Computed values

compound & symmetry & method & remark & result & expt. \\
\hline
barium calcium molybdenum oxide (Ba$_{2}$CaMoO$_{6}$) & C2/m & EV93 & doubtful & hole mass (harmonic mean over directions) 4.536 m_e & - \\
kotulskite (PdTe) & P63/mmc & DFT (r2SCAN) & - & formation energy -0.36 eV/atom & formation enthalpy -9 kcal/mol (298 K) \\